Simulation summary

compound; theory; remark; zero-frequency dielectric constant
glassy indium tin hafnium zinc oxide (Sn/(In+Sn+Hf+Zn) = 0.29, Hf/(In+Sn+Hf+Zn) = 0.22, Zn/(In+Sn+Hf+Zn) = 0.05); r2SCAN; a learned potential made the glass; 15.9